DFT results

| Compound | Theory | γ<sub>int</sub> [J m-2] |
|---|---|---|
| V<sub>5</sub>Si<sub>3</sub> on a Si(110) substrate, with interfacial Hf | r2SCAN | 0.88 |
| Pt<sub>3</sub>Sn on a CdSe(0001) substrate | r2SCAN | 0.79 |
| Sc<sub>3</sub>In on an AlGaN<sub>2</sub>(0001) substrate | r2SCAN | -1.54 |
| Ni3Ge on SiGe(001) | r2SCAN | 0.75 |
| Mo3Si on ZnSe(001) | r2SCAN | 1.80 |
| Hf<sub>3</sub>Si<sub>2</sub> on a Si(111) substrate, with interfacial Ge | r2SCAN | 1.02 |
| Nb<sub>3</sub>Ga<sub>2</sub> on a Si(111) substrate | r2SCAN | 0.44 |
| VIr<sub>3</sub> on an AlN(10-10) substrate | r2SCAN | 3.02 |